DFT results

- cubic TiCoNiIn in F-43m: r²SCAN mean Bader charge (Ti) 1.35 e, mean Bader charge (Co) -0.57 e, mean Bader charge (Ni) -0.80 e, mean Bader charge (In) 0.02 e